{"formula": "normal Hf-O bond near the interface of (001) monoclinic HfO2 on amorphous SiO2", "case": "0.1 Å into the monoclinic HfO2 from interface 2, total charge 0, reaction: among the atoms of Hf-O + H2, a step that breaks Si-O and H-H and forms Si-H, Si-O and O-H", "xc": "DFT-HSE06", "remark": "one path at one site in one model; a more direct path may be much lower; not checked against measurements", "TS energy referenced to the separated reactants, neutral site and gas-phase H2 [eV]": 2.23}